1. amorphous InGaZnO4, Ga atom (bonded to 4 O; 3.79 Å from the defect) at an O vacancy (charge 0; the missing O was bonded to 1 In and 2 Zn; nearest metals Zn at 1.9 Å, In at 1.9 Å, Zn at 2.3 Å, Ga at 2.8 Å and Ga at 3.0 Å): r²SCAN (remark: such values missed their lab check; a learned potential made the glass) ⁷¹Ga quadrupole coupling constant (C_Q) 10.9 MHz, quadrupolar asymmetry parameter ηQ 0.67
2. amorphous mixed oxide of indium, gallium and zinc in the atomic proportions 1:3:2, Ga atom (bonded to 4 O; 3.49 Å from the defect) at an O vacancy holding one H (charge -1; as H on metal; the missing O was bonded to 1 In and 2 Ga; nearest metals Ga at 1.5 Å, Ga at 1.7 Å, In at 2.7 Å, Zn at 3.1 Å and In at 3.5 Å): LAK on r2SCAN geometries (remark: such values missed their lab check; a learned potential made the glass; metals trap two of the electrons, and in HSE06 such forms are almost never as stable as charge +1) ⁷¹Ga quadrupole coupling constant (C_Q) -13.9 MHz
3. amorphous In-Ga mixed oxide with a molar In-to-Ga ratio of 1:2, Ga atom (bonded to 4 O at 1.81 to 1.88 Å) (the higher in coupling of 2 such), pristine, quenched model 1: LAK on r2SCAN geometries (remark: such values missed their lab check; a learned potential made the glass) ⁷¹Ga quadrupole coupling constant (C_Q) -11.4 MHz
4. amorphous mixed oxide of indium, gallium and zinc in the atomic proportions 2:1:1, Ga atom (bonded to 5 O at 1.90 to 2.02 Å), pristine, quenched model 4: LAK on r2SCAN geometries (remark: such values missed their lab check; a learned potential made the glass) ⁷¹Ga quadrupole coupling constant (C_Q) 11.7 MHz
5. amorphous In-Ga mixed oxide with a molar In-to-Ga ratio of 1:1, Ga atom (with a share of the trapped electrons; neighbours O at 1.86, 1.88, 1.98 and 2.05 Å; nearest metal In at 2.70 Å; 3.07 Å from the defect) at an O vacancy holding one H (charge -1; as H on metal; the missing O was bonded to 4 In; nearest metals In at 2.1 Å, In at 2.3 Å, In at 2.3 Å, In at 2.6 Å and Ga at 3.1 Å): HSE06 on r2SCAN geometries (remark: such values missed their lab check; a learned potential made the glass; it may ionize in a larger cell; metals trap two of the electrons, and in HSE06 such forms are almost never as stable as charge +1; the sign means little, as η is near 1) ⁷¹Ga quadrupole coupling constant (C_Q) -18.1 MHz, quadrupolar asymmetry parameter ηQ 0.93
6. amorphous mixed oxide of indium, gallium and zinc in the atomic proportions 3:1:2, Ga atom (bonded to 4 O at 1.80 to 1.95 Å), pristine, quenched model 7: r2SCAN with semicore states (remark: such values missed their lab check; a learned potential made the glass) ⁷¹Ga quadrupole coupling constant (C_Q) 24.7 MHz
7. amorphous mixed oxide of indium, gallium and zinc in the atomic proportions 2:3:1, Ga atom (bonded to 5 O at 1.87 to 2.17 Å), pristine, quenched model 2: r2SCAN with semicore states (remark: such values missed their lab check; a learned potential made the glass) ⁷¹Ga quadrupole coupling constant (C_Q) 20.7 MHz
8. amorphous mixed oxide of indium, gallium and zinc in the atomic proportions 2:2:1, Ga atom (bonded to 4 O at 1.84 to 1.85 Å), pristine, quenched model 4: r²SCAN (remark: such values missed their lab check; a learned potential made the glass) ⁷¹Ga quadrupole coupling constant (C_Q) -12.7 MHz, quadrupolar asymmetry parameter ηQ 0.70
9. amorphous In-Ga mixed oxide with a molar In-to-Ga ratio of 3:1, Ga atom (bonded to 5 O at 1.87 to 2.15 Å), pristine, quenched model 1: LAK on r2SCAN geometries (remark: such values missed their lab check; a learned potential made the glass) ⁷¹Ga quadrupole coupling constant (C_Q) -9.6 MHz
10. amorphous mixed oxide of indium, gallium and zinc in the atomic proportions 2:1:2, Ga atom (bonded to 5 O at 1.86 to 2.06 Å), pristine, quenched model 3: HSE06 on r2SCAN geometries (remark: such values missed their lab check; a learned potential made the glass) ⁷¹Ga quadrupole coupling constant (C_Q) -13.1 MHz
11. amorphous mixed oxide of indium, gallium and zinc in the atomic proportions 1:2:1, Ga atom (bonded to 5 O; 3.89 Å from the defect) at an O vacancy holding one H (charge +1; as H on metal; the missing O was bonded to 3 Ga; nearest metals Ga at 1.9 Å, Ga at 2.3 Å, Ga at 2.3 Å, Zn at 2.5 Å and Ga at 3.4 Å): r²SCAN (remark: such values missed their lab check; a learned potential made the glass; the sign means little, as η is near 1) ⁷¹Ga quadrupole coupling constant (C_Q) -14.6 MHz, quadrupolar asymmetry parameter ηQ 0.91
12. amorphous Ga2O3, Ga atom (bonded to 5 O at 1.90 to 1.97 Å) (the lower in coupling of 2 such), defect-free, quenched sample 2: r²SCAN (remark: such values missed their lab check; a learned potential made the glass) ⁷¹Ga quadrupole coupling constant (C_Q) 16.2 MHz, quadrupolar asymmetry parameter ηQ 0.51